DFT results

compound & space group & case & method & remark & calculated VBM–CBM gap [eV] & measured \\
\hline
Rb₂VF₂Br₄(101) & I4/mmm, no. 139 & 11.6 Å thick & HSE06 & doubtful: the step to a band edge, which was taken from another method's bands, may not hold here & 2.22 & - \\
NiB(110) & I4₁/amd, no. 141 & 6.2 Å thick & HSEsol & - & 0.00 & bulk NiB (Cmcm): band gap = 0 eV (metallic, no gap) \\
ScPd & Cmcm & - & HSE06 & - & 0.00 & ScPd (CsCl type, Pm-3m): band gap = 0 eV (a metal, no gap) \\
ordered Mg₀.₂₅Hg₀.₅Zn₀.₂₅S(11-20) & R3m, no. 160 & 4.0 Å thick & HSE06 & - & 3.28 & - \\
Mg₄NiO₅(100) & C2/m, no. 12 & 4.3 Å thick & PBEsol & - & 0.00 & - \\
Cu₂Al₅ & - & (101)-cut slab, about 8 Å thick, with nickel in place of the outermost copper & AM05 & - & 0.00 & - \\
Pd₃AsSe(001) & C2/m, no. 12 & 12.8 Å thick & HSE03 & - & 0.00 & - \\
Mn₂FeAl₃(110) & P4/mmm, no. 123 & 6.0 Å thick & HSE06 & - & 0.00 & - \\
FePt₃Ni₂ & P-1, no. 2 & - & HSE06 & - & 0.00 & - \\
CaPdGa₂Si & C2, no. 5 & - & HSE06 & - & 0.00 & - \\
Na₄AgCl₅(11-20) & R-3m, no. 166 & 7.9 Å thick & r2SCAN & - & 3.45 & - \\
ordered Hf₂.₅Ti₁.₅Zn & Amm2, no. 38 & - & BEEF-vdW & - & 0.00 & - \\